Calculated properties

According to PW91, the (11-20) facet of ferroelectric lithium tantalate (t_film = 10.3 Å) has an ionization energy of 6.88 eV.
According to PBE+D3(BJ), Hg6Au2SO3 [Pmm2] has an average distance d_avg from S to the 2 nearest atoms of 2.374 Å.
At the PBEsol level, gold substituting for cadmium (Au_Cd) in PbCdLi2 [Fm-3m] (1-in-8 replacement) (remark: doubtful) shows a substitutional energy of -0.22 eV.
According to EAM (force field), the (001) facet of fcc ruthenium metal (t_film = 3.7 Å) has a surface energy of 2.89 J/m2.
According to HSE06, the (010) facet of GeSc2Se2Te2 [Imm2] (t_film = 8.7 Å) has a computed smallest valence-to-conduction band gap at the same k-point of 1.534 eV.
At the PET-OMAD-S (machine-learned potential) level, a neutral tellurium vacancy (V_Te) in wurtzite zinc telluride (supercell size: 36 atoms, chemical potential limit: Zn-rich) shows an energy of formation of 2.30 eV.
According to HSE06@PBE, a (0001) film of Si3N4 (about 7 Å thick, with Sb for the outermost N) has an ionization energy of 5.72 eV.
At the r2SCAN level, the (11-20) surface of ScCdInO4 [R3m] (3.4 Å film) shows a computed band-gap energy of 2.41 eV.
According to LDA, gallium substituting for cadmium (Ga_Cd) in ordered Mg0.5Cd0.5S [R-3m] (1-in-7 replacement) (remark: doubtful: it includes the strain energy of another functional's geometry) has a substitutional energy of 0.46 eV.
According to WC, the (100) facet of TiBrCl [P4/nmm] (t_film = 11.0 Å) has a magnetic moment of 0.67 μ_B/atom.
According to SevenNet-0 (machine-learned potential), the (010) surface of MgZnO2 [Cm] (4.9 Å film) has a surface energy of 1.16 J/m2.
According to MACE-MPA-0 (machine-learned potential), TaTiZnSi [Fmmm] has an average volume per atom of 15.2 Å³ per atom.
At the PBE level, the (110) facet of fcc indium (t_film = 6.8 Å) shows a computed band-gap energy of 0.00 eV. Experimentally, bulk In (phase not stated) has a band gap of 0 eV (a metal, no gap).
At the PBEsol level, P substituting for Si in Ge2SiC [P3m1] (1 in 9) shows a substitutional energy of 0.10 eV.
According to r2SCAN, Ca2TiMn2O8 [C2/m] (remark: doubtful) has a hole eff. mass (directional harmonic avg.) of 5.623 mₑ.
According to PBEsol, the (100) facet of ordered NiGe0.5Si0.5 [P21] (t_film = 13.7 Å) has a mean NN distance of 2.339 Å, a film thickness (nucleus to nucleus) of 12.60 Å and a minimum interatomic distance of 2.241 Å.
At the PBE+U level, the (001) surface of Fe2TeO6 [P42/mnm] (9.0 Å film) (remark: not the ground state) shows a largest on-site spin moment of 4.117 μB.
According to PBE, AuAlO2 [R-3m] has an a of 2.932 Å and a c-axis lattice parameter of 18.49 Å.
At the PBEsol+D3(BJ) level, the (110) surface of Na4H3F [P4/mmm] (4.7 Å film) shows a computed band-gap energy of 3.25 eV.
At the RPBE level, the (110) facet of ordered HfTa0.5Nb0.5C2 [P4/mmm] (t_film = 4.6 Å) (remark: doubtful: it includes the strain energy of another functional's geometry) shows a surface energy of 1.64 J/m2.
At the r2SCAN level, ZrHf2CN2 [C2] shows a near-Fermi-level density of states (DOS, window half-width ≈ 0.4 eV) of 0.244 states/eV per atom and a ZrHf2N3–ZrHf2C3 mixing energy (Immm endmembers as reference) of -61.57 meV atom⁻¹.
At the r2SCAN level, the (010) facet of ordered In0.5Ga0.5N [R-3m] (t_film = 9.5 Å) shows a surface energy of 1.58 J/m2.
At the PET-OMat-S (machine-learned potential) level, WSiGe [Pmmn] (remark: without LO-TO splitting) shows a highest Γ-point phonon frequency of 402 1/cm.
At the PBE level, ordered In0.5Ga0.5AlO3 [Cm] shows a D_calc of 4.975 g/cm3, a mean NN distance of 1.865 Å, an a of 12.47 Å, a lattice constant b of 3.093 Å, a c-axis lattice parameter of 5.947 Å and a β (conventional cell) of 103.2 °.